Calculated properties

Task: estimate the r2SCAN meta-GGA result for monoclinic IrIn₂ (C2/m) (+1.5% biaxial strain parallel to (001)).
Answer: theoretical E_g 0.00 eV

Task: estimate the GGA-PBEsol result for NaInI4 (I-4).
Answer: lowest zone-center optical phonon frequency (negative if imaginary) 19.61 cm⁻¹, average ε_∞ 3.549, long-wavelength index of refraction (isotropic average) 1.884 and Δn (n_e − n_o) 0.022

Task: estimate the rVV10 result for monoclinic W₄SeTe₇ (Cm) (uniaxial strain ∥ [001]: -0.8%).
Answer: mean atomic volume 25.9 Å³ per atom

Task: estimate the r2SCAN+SOC result for tetragonal Mg₅CdPt₄Au₂ (I4/mmm).
Answer: average DOS within approximately ±0.4 eV of the Fermi level 0.245 states/eV per atom and E_mix (ref. Mg₃Pt₂Au and Cd₃Pt₂Au, both P4/mmm) 5.966 meV/atom

Q: What does BLYP+U give for monoclinic Cu₂CdSiTe₃Se (Cm)?
A: The mean atomic volume is 29.5 Å³ per atom.

Task: estimate the rev-vdW-DF2 result for NbS2F2 (P-1) (remark: doubtful).
Answer: CBM effective mass 2.14 m_e

Task: estimate the r2SCAN meta-GGA result for Ca4Mg2BiAsSb2 (Pm).
Answer: lowest zone-center optical phonon frequency (negative if imaginary) 60.06 cm⁻¹

Task: estimate the HSE06 hybrid DFT result for tetragonal Co₂FeGa (P4/mmm) (cell parameters taken from Co₂FeAl).
Answer: average DOS within approximately ±0.2 eV of the Fermi level 0.277 states/eV per atom, spin polarization near E_F -21.79 % and largest single-site spin moment (m_max) 3.179 μB